{"compound": "a-HfO2 with an OH site density of 6.7 sites/nm²", "system": "inhibitor layer of 1-octanethiol (bound by OctSH + OH* → C8H17S* + H2O), simulation cell cross-section 1.19 nm²", "method": "ωB97M-V//r²SCAN+rVV10", "remark": "r2SCAN+rVV10 missed its lab check on layers' densities and losses; one patch of a glass that a learned potential made; the full layer is unfavourable at 200 °C and 100 Pa", "maximum coverage before sites run out or added molecules gain over 0.7 eV less than the first [molecules per nm²]": 4.2}
{"compound": "a-SiO2 with an OH site density of 4.1 sites/nm²", "system": "reaction O-H* + HfCl4 → O-HfCl3* + HCl at a full inhibitor layer of (dimethylamino)dimethyl(3,3,3-trifluoropropyl)silane (bound by SiMe2(C2H4CF3)(NMe2) + H* → SiC5H10F3* + C2H7N; 2.1 per nm²), less one molecule per cell,, 1.45 nm² surface unit cell, gas-phase pressure of 10 Pa", "method": "transition-state theory on rev-vdW-DF2//r²SCAN+rVV10", "remark": "not checked against measurements; one patch of a glass that a learned potential made; the slab has a lower form; with estimated vibrations", "Arrhenius activation energy of the surface reaction starting from the adsorbed state at 250 °C [eV]": 0.52, "log10 k_fwd (k_fwd in s⁻¹, adsorbed reactant) at 250 °C": 8.1, "log10(k_rev/s⁻¹) at 250 °C": 9.9, "Arrhenius desorption energy E_des of the gaseous product, T = 250 °C [eV]": 0.27, "log10 of the rate coefficient for desorption of the gaseous product in s⁻¹ at 250 °C": 13.0, "log10 of the reaction probability per surface collision at 250 °C": -2.7}
{"compound": "bare TiN(100) slab", "system": "reaction [CH3O3S]* + Ru(tmm)(CO)3 → [CH3O3S]Ru(tmm)(CO)2* + CO (Ru(tmm)(CO)3 = tricarbonyl(trimethylenemethane)ruthenium) at a full inhibitor layer of methanesulfonic acid (bound by MeSO3H → CH3SO3* + ½ H2; 5.6 per nm²), less one molecule per cell,, 1.78 nm² surface unit cell, gas-phase pressure of 10 Pa", "method": "transition-state theory on optB88-vdW//r²SCAN+rVV10", "remark": "not checked against measurements; from a constrained structure, not a true saddle; its electronic state is in doubt; with estimated vibrations", "Arrhenius activation energy of the surface reaction starting from the adsorbed state at 250 °C [eV]": 1.91, "log10 k_fwd (k_fwd in s⁻¹, adsorbed reactant) at 250 °C": -7.1, "log10(k_rev/s⁻¹) at 250 °C": 2.8, "log10 of the reaction probability per surface collision at 250 °C": -16.4}
{"compound": "clean W(110) surface", "system": "bis(acetylacetonato)dioxomolybdenum adsorbed on a full inhibitor layer of acetic acid (bound by AcOH → C2H3O2* + ½ H2; 7.4 per nm²), simulation cell cross-section 1.48 nm²", "method": "transition-state theory on rev-vdW-DF2//r²SCAN+rVV10", "remark": "not checked against measurements; with estimated vibrations", "Arrhenius Ea for molecular desorption at 250 °C [eV]": 0.59, "base-10 logarithm of the rate constant for desorption of the intact molecule in s⁻¹ at 150 °C": 11.5, "base-10 logarithm of the rate constant for desorption of the intact molecule in s⁻¹ at 250 °C": 12.9}
{"compound": "0.25 ML O(hcp)/Ru(0001) in the (2×2) phase", "system": "reaction MoCl5 → MoCl4* + Cl* at a full inhibitor layer of (dimethylamino)trimethylsilane (bound by SiMe3(NMe2) → SiC3H9* + C2H6N*; 1.1 per nm²), less one molecule per cell,, 1.76 nm² surface unit cell, gas-phase pressure of 10 Pa", "method": "transition-state theory on rev-vdW-DF2//r²SCAN+rVV10", "remark": "not checked against measurements; an unconfirmed saddle; other bonds change too; the product can fall back, so it assumes a further step that takes 1 s; with estimated vibrations", "log₁₀ of the net reaction rate per surface site (s⁻¹) at 250 °C, side reactions ignored": 2.7, "log₁₀ of the net reaction rate per surface site (s⁻¹) at 400 °C, side reactions ignored": 2.2, "log₁₀ of the net reaction rate per surface site (s⁻¹) at 550 °C, side reactions ignored": 2.0}
{"compound": "clean Cu(111) surface", "system": "reaction HfCl4 → HfCl3* + Cl* at a full inhibitor layer of CF3C2H4SH (bound by CF3C2H4SH → C3H4SF3* + ½ H2; 6.1 per nm²), less one molecule per cell,, simulation cell cross-section 1.48 nm²", "method": "rev-vdW-DF2//r²SCAN+rVV10", "remark": "not checked against measurements; the inhibitors move aside, over an unknown barrier; the reference layer relaxed to a lower form; the top may be a constrained point on the way into the layer", "ΔE‡ relative to the separated reactants [eV]": 1.42, "ETS − EIS, with the adsorbed state as initial state (IS) [eV]": 1.77, "inhibitor-induced shift in transition-state energy (inhibited minus uninhibited surface, each at its best site) [eV]": 2.06}